DFT results

compound, symmetry, system, theory, remark, result
BaNiP2Ti, "I-4m2, tetragonal", "neutral Ni-on-Ti antisite defect (Ni_Ti), 25-atom supercell, referenced to the pure elements", DFT (LDA), doubtful: it includes the strain energy of another functional's geometry, E_f 1.93 eV
ordered Hg0.5Zn0.5Se, "P1, triclinic", "neutral Zn monovacancy (V_Zn) (site 1 of 2), 32-atom supercell, referenced to the pure elements", hybrid DFT (HSE06), doubtful: it includes the strain energy of another functional's geometry, E_f 3.95 eV
Ba2In4IrPd(010), "Amm2, orthorhombic", 4.5-Å-thick slab, DFT (PBEsol), -, density of states N(E) averaged over approximately EF ± 0.2 eV 0.527 states/eV per atom
PTeU(100), "I4/mmm, tetragonal", 6.0-Å-thick slab, DFT (PBEsol), -, net magnetization 0.56 μB/atom
Hg3SeTe4Zn2, "C2, monoclinic", -, B1WC, -, calculated band gap 0.56 eV
In4AlPSb4, I-4m2, -, hybrid DFT (HSE06), -, cell volume per atom 31.8 Å3/atom
AgNiPt2, -, "(11-20)-cut slab, film thickness ~8 Å", DFT (PBEsol), -, net magnetization 0.35 μB/atom
Ba2O3S3Sn2, "Fmmm, orthorhombic", -, AM05, doubtful: the cell and its end members may not have kept one structure, "E_mix (ref. BaSnO3 and BaSnS3, both Pm-3m) 145.6 meV per atom"
Cd5S3SeTe(010), "Imm2, orthorhombic", 6.4-Å-thick slab, hybrid DFT (HSE06), -, calculated band gap 1.88 eV
O8P2SrV, "C2/m, monoclinic", "neutral O monovacancy (v_O) (site 3 of 3), calculated in a cell of 48 atoms", HISS, doubtful, calculated max. energy gap near EF 3.121 eV
C2CeCo(010), "Cc, monoclinic", 5.2-Å-thick slab, DFT (r2SCAN), -, calculated lowest direct band-gap energy E_dir 0.170 eV
As5Ca8S, "I-4, tetragonal", "neutral As monovacancy (V_As) (site 2 of 2), calculated in a cell of 28 atoms", DFT (PBEsol), -, density of states N(E) averaged over approximately EF ± 0.4 eV 0.104 states/eV per atom
Se2Ti3, "I4/mmm, tetragonal", "2D form, 1 ML", r²SCAN+D3(BJ), -, work function Φ 4.27 eV
Ge2Sc7Te2, "Imm2, orthorhombic", -, r²SCAN+rVV10, -, cell volume per atom 22.2 Å3/atom
CsHgBiF6, P312, "(11-20) surface, 6.2 Å film", hybrid DFT (HSE06), -, ionization potential (IP) 8.19 eV
BrCl3CoCu, "P1, triclinic", -, DFT (PBEsol), -, unit-cell parameter c 6.231 Å; mass density 3.379 g/cm^3; mean nearest-neighbour (NN) spacing 2.211 Å; Br–neighbour distance averaged over the 2 closest atoms 2.349 Å